DFT results

- Al₂Ga₃InN₆ [No. 156], +1.5% biaxial strain in the (0001) plane: PBE0@PBE calculated direct gap Eg,dir 2.862 eV
- GeSc₄Te₇ [No. 164], -0.8% biaxial strain in the (0001) plane: HSEsol calculated direct gap Eg,dir 1.826 eV
- Al₅As₃P₂ [No. 44], on the lattice of Ga5P2As3: rSCAN calculated direct gap Eg,dir 1.654 eV
- Ge₂N₄Si [No. 11], -1% uniaxial strain along [100]: HSE06@PBE calculated direct gap Eg,dir 4.348 eV